Computed values

amorphous In-Ga-Zn-O (In:Ga:Zn = 2:1:1), In atom (bonded to 5 O at 2.03 to 2.38 Å), defect-free, quenched sample 1 by r2SCAN with semicore states (remark: such values missed their lab check, which had only other elements; a learned potential made the glass) -> C_Q(¹¹⁵In) -246 MHz
amorphous In-Ga-Zn-O (In:Ga:Zn = 3:2:1), In atom (with a share of the trapped electrons; neighbours O at 2.10, 2.25, 2.33 and 2.40 Å; nearest metal In at 2.82 Å; 2.94 Å from the defect) at interstitial H (charge -1; as a hydroxyl; nearest metals In at 2.6 Å, In at 2.7 Å, In at 2.9 Å, In at 2.9 Å and Ga at 3.2 Å) by HSE06 on r2SCAN geometries (remark: such values missed their lab check, which had only other elements; a learned potential made the glass; it may ionize in a larger cell; metals trap two of the electrons, and in HSE06 such forms are almost never as stable as charge +1) -> C_Q(¹¹⁵In) -309 MHz, η (EFG) 0.51
low-density amorphous structure of InGaZnO4 at 5.24 grams per cubic centimetre, In atom (bonded to 5 O; 3.60 Å from the defect) at an O vacancy holding one H (charge +1; as H on metal; the missing O was bonded to 2 In, 1 Ga and 1 Zn; nearest metals Ga at 1.8 Å, Zn at 2.0 Å, In at 2.5 Å, In at 3.1 Å and In at 3.7 Å) by HSE06 on r2SCAN geometries (remark: such values missed their lab check, which had only other elements; a learned potential made the glass) -> C_Q(¹¹⁵In) -208 MHz
amorphous In-Ga-Zn-O (In:Ga:Zn = 4:1:1), In atom (bonded to 5 O; to 6 O without the defect; 2.56 Å from the defect) at interstitial H (charge +1; as a hydroxyl; nearest metals Ga at 2.4 Å, In at 2.6 Å, In at 2.6 Å, In at 2.9 Å and Ga at 3.2 Å) by DFT (r2SCAN) (remark: such values missed their lab check, which had only other elements; a learned potential made the glass) -> C_Q(¹¹⁵In) -133 MHz, η (EFG) 0.73
amorphous In-Ga-Zn-O (In:Ga:Zn = 3:1:1), In atom (bonded to 5 O; 3.89 Å from the defect) at interstitial H (charge -1; as H on metal; nearest metals Ga at 1.6 Å, Ga at 2.1 Å, Ga at 3.1 Å, In at 3.2 Å and In at 3.2 Å) by LAK on r2SCAN geometries (remark: such values missed their lab check, which had only other elements; a learned potential made the glass; usually not the lowest form at this charge) -> C_Q(¹¹⁵In) 177 MHz
amorphous indium gallium oxide with an atomic In:Ga ratio of 3:1, In atom (bonded to 5 O; 3.94 Å from the defect) at interstitial H (charge +1; as a hydroxyl; nearest metals In at 2.6 Å, In at 2.7 Å, In at 2.8 Å, Ga at 2.9 Å and In at 3.5 Å) by LAK on r2SCAN geometries (remark: such values missed their lab check, which had only other elements; a learned potential made the glass) -> C_Q(¹¹⁵In) -153 MHz
amorphous In-Ga-Zn-O (In:Ga:Zn = 3:1:2), In atom (bonded to 6 O at 2.09 to 2.28 Å), defect-free, quenched sample 3 by HSE06 on r2SCAN geometries (remark: such values missed their lab check, which had only other elements; a learned potential made the glass) -> C_Q(¹¹⁵In) -153 MHz
amorphous In-Ga-Zn-O (In:Ga:Zn = 2:1:2), In atom (bonded to 6 O at 2.08 to 2.24 Å), defect-free, quenched sample 3 by HSE06 on r2SCAN geometries (remark: such values missed their lab check, which had only other elements; a learned potential made the glass) -> C_Q(¹¹⁵In) -155 MHz
amorphous In-Ga-Zn oxide (In:Ga:Zn = 5:1:3), In atom (bonded to 6 O at 2.13 to 2.34 Å) (the higher in coupling of 2 such), defect-free, quenched sample 2 by r2SCAN with semicore states (remark: such values missed their lab check, which had only other elements; a learned potential made the glass) -> C_Q(¹¹⁵In) 156 MHz
amorphous In-Ga-Zn oxide (In:Ga:Zn = 4:2:3), In atom (bonded to 5 O; 3.70 Å from the defect) at an O vacancy holding one H (charge +1; as H on metal; the missing O was bonded to 1 In, 1 Ga and 2 Zn; nearest metals Zn at 1.8 Å, Zn at 2.1 Å, In at 2.5 Å, Ga at 2.9 Å and Zn at 3.4 Å) by DFT (r2SCAN) (remark: such values missed their lab check, which had only other elements; a learned potential made the glass; the sign means little, as η is near 1) -> C_Q(¹¹⁵In) 148 MHz, η (EFG) 0.94
In2O3 (amorphous), In atom (with a share of the trapped electrons; neighbours O at 2.09, 2.20 and 2.27 Å; nearest metal In at 3.09 Å; 1.62 Å from the defect) at an O vacancy (charge 0; the missing O was bonded to 4 In; nearest metals In at 1.6 Å, In at 2.1 Å, In at 2.1 Å and In at 2.7 Å) by DFT (r2SCAN) (remark: such values missed their lab check, which had only other elements; a learned potential made the glass; it may ionize in a larger cell; the sign means little, as η is near 1) -> C_Q(¹¹⁵In) -226 MHz, η (EFG) 0.97
amorphous In-Ga-Zn-O (In:Ga:Zn = 1:1:2), In atom (bonded to 5 O and 1 H; to 5 O without the defect; 1.94 Å from the defect) at interstitial H (charge -1; as H on metal; nearest metals In at 1.8 Å, In at 2.0 Å, In at 2.9 Å, Zn at 3.0 Å and Zn at 3.0 Å) by HSE06 on r2SCAN geometries (remark: such values missed their lab check, which had only other elements; a learned potential made the glass; usually not the lowest form at this charge; includes a lasting rearrangement of the glass) -> C_Q(¹¹⁵In) 185 MHz
amorphous In-Ga oxide (In:Ga = 1:1), In atom (neighbours O at 2.00, 2.05 and 2.14 Å; H at 1.71 Å; nearest metal In at 3.19 Å; 1.71 Å from the defect) at interstitial H (charge -1; as H on metal; nearest metals In at 1.7 Å, In at 2.0 Å, Ga at 3.2 Å, Ga at 3.5 Å and In at 3.5 Å) by DFT (r2SCAN) (remark: such values missed their lab check, which had only other elements; a learned potential made the glass; usually not the lowest form at this charge; includes a lasting rearrangement of the glass) -> C_Q(¹¹⁵In) 406 MHz, η (EFG) 0.67
amorphous indium zinc oxide with an atomic In:Zn ratio of 1:3, In atom (bonded to 6 O; 2.92 Å from the defect) at interstitial H (charge -1; as H on metal; nearest metals Zn at 1.6 Å, Zn at 1.9 Å, In at 2.9 Å, Zn at 3.0 Å and Zn at 3.0 Å) by LAK on r2SCAN geometries (remark: such values missed their lab check, which had only other elements; a learned potential made the glass; usually not the lowest form at this charge) -> C_Q(¹¹⁵In) -227 MHz
amorphous indium zinc oxide with an atomic In:Zn ratio of 2:1, In atom (bonded to 5 O; 3.87 Å from the defect) at an O vacancy holding one H (charge -1; as H on metal; the missing O was bonded to 3 In and 1 Zn; nearest metals In at 1.8 Å, In at 2.0 Å, Zn at 2.1 Å, In at 3.2 Å and In at 3.4 Å) by DFT (r2SCAN) (remark: such values missed their lab check, which had only other elements; a learned potential made the glass; it may ionize in a larger cell; metals trap two of the electrons, and in HSE06 such forms are almost never as stable as charge +1; includes a lasting rearrangement of the glass) -> C_Q(¹¹⁵In) 234 MHz, η (EFG) 0.54
amorphous In-Ga-Zn-O (In:Ga:Zn = 5:1:6), In atom (bonded to 6 O; 3.81 Å from the defect) at an O vacancy (charge 0; the missing O was bonded to 4 In; nearest metals In at 1.5 Å, In at 2.1 Å, In at 2.2 Å, In at 2.6 Å and Zn at 3.7 Å) by LAK on r2SCAN geometries (remark: such values missed their lab check, which had only other elements; a learned potential made the glass) -> C_Q(¹¹⁵In) 280 MHz
amorphous In-Ga-Zn-O (In:Ga:Zn = 1:4:1), In atom (bonded to 5 O at 2.03 to 2.52 Å), defect-free, quenched sample 1 by HSE06 on r2SCAN geometries (remark: such values missed their lab check, which had only other elements; a learned potential made the glass) -> C_Q(¹¹⁵In) -260 MHz
amorphous indium zinc oxide with an atomic In:Zn ratio of 1:1, In atom (bonded to 5 O and 1 H; to 6 O without the defect; 2.12 Å from the defect) at an O vacancy holding one H (charge +1; as H on metal; the missing O was bonded to 2 In and 1 Zn; nearest metals Zn at 1.9 Å, In at 1.9 Å, In at 2.1 Å, Zn at 3.4 Å and Zn at 3.5 Å) by LAK on r2SCAN geometries (remark: such values missed their lab check, which had only other elements; a learned potential made the glass) -> C_Q(¹¹⁵In) 256 MHz